First-principles data

DD-PBE0 on HSE06 geometries gives platinum substituting for hafnium (PtHf) in HZO [Pc, no. 7] (polar orthorhombic phase, Hf and Zr in alternate (001) planes, charge -3, spin 1/2, about C1 symmetry, nucleus: Zr with 7 O at 2.02 to 2.33 Å and 1 Pt at 2.77 Å, 2.77 Å from the atom with the most spin) (remark: hardly checked against measurements for such a metal; this charge is never the stable one; the isotropic part lacks core polarization) an axial ⁹¹Zr hyperfine coupling b (A∥ = a + 2b) of -1.05 MHz.
HSE06 predicts that fluorine substituting for oxygen next to niobium substituting for zirconium (FO–NbZr) in monoclinic zirconia (charge +1, spin 1/2, on the O site with 3 Zr at a mean 2.09 Å, about C1 symmetry, nucleus: Zr with 7 O at 2.05 to 2.31 Å, 3.5 Å from the atom with the most spin) (remark: hardly checked against measurements for such a metal; the isotropic part lacks core polarization) has an axial ⁹¹Zr hyperfine coupling b (A∥ = a + 2b) of -0.39 MHz.